Task: estimate the DD-PBE0 on HSE06 geometries result for As on N's site next to a vacancy of N in wurtzite GaN (P63mc) (charge 0, spin 1/2, about Cs symmetry, nucleus: Ga with 4 N at 1.94 to 1.95 Å, 3.2 Å from the atom with the most spin, mean of 2 alike).
Answer: ⁶⁹Ga quadrupole coupling constant -2.69 MHz and local spin population from Voronoi analysis 0.006 electrons

Q: What does HSE06 on r²SCAN+rVV10 geometries give for wurtzite AlN with In on 25% of the cation sites, with the dopants filling adjacent basal planes in turn (stress-free, Al36In12N48 cell) (remark: this method missed its lab check)?
A: The calculated E_g (counting any defect levels) is 2.6 eV.

Task: estimate the r²SCAN-D4//ωB97X-D3(BJ) result for gaseous GaHF2 (name: difluorohydridogallium) (remark: this method's mean absolute error is over its lab check's limit).
Answer: vertical IP 12.69 eV

Task: estimate the harmonic transition-state theory on r²SCAN+rVV10//rev-vdW-DF2 result for CH2C(O)CHNCH2O* + O* → CH2C(O)CHNCHO* + OH* on Cu(111) (remark: the same calculation in rev-vdW-DF2 missed its lab check on barriers).
Answer: log10(k_f/s⁻¹) at 200 °C, per site at unit coverages 4.2, log10(k_f/s⁻¹) at 300 °C, per site at unit coverages 5.8, log10(k_f/s⁻¹) at 400 °C, per site at unit coverages 6.9 and log10 k_b (s⁻¹ per site, unit coverages) at 300 °C -1.1